Simulation summary

## low-density amorphous structure of InGaZnO4 at 5.24 grams per cubic centimetre, O atom (neighbours In at 2.11 Å (which has 4 O), In at 2.14 Å (4 O), In at 2.20 Å (5 O), In at 2.32 Å (6 O); 3.58 Å from the defect) at an O vacancy holding one H (charge 0; as H on metal; the missing O was bonded to 2 In and 1 Zn; nearest metals In at 1.8 Å, In at 1.9 Å, Zn at 2.2 Å, Zn at 2.5 Å and In at 3.5 Å)
DFT (r2SCAN) results
remark: a learned potential made the glass; this form is never the stable one in HSE06
s contribution to the local spin moment in the PAW sphere: 0.004 electrons
p component of the local spin magnetization in the PAW sphere: 0.040 electrons